r2SCAN on r2SCAN+rVV10 geometries gives a C atom (in C5H9O2; bonded to 2 O and C) of reacted tBuCOOH (split into C5H9O2 (on Si) and H (on O)) on dried amorphous SiO2 surface with strained, exposed Si and a free OH density of 1.4 nm⁻² (coverage 0.69 per nm²) (remark: one small patch, and a learned potential made the glass; the surface is metastable, as it has a lower form; other products may be lower; less sure, as electrons probably drifted into a level that the hole pulls down) a q_Bader(C) with the core hole (hole charge included) of 0.49 e and an increase in the adsorbate's Bader electron population with the core hole (an overestimate of the charge transfer) of 0.12.